{"formula": "Ag12 In3 Sn1", "sg": "P4/mmm", "xc": "r2SCAN meta-GGA", "CIELAB lightness L*": 92, "redness (a*)": 0.00, "CIELAB b*": 13, "CIELAB chroma": 13}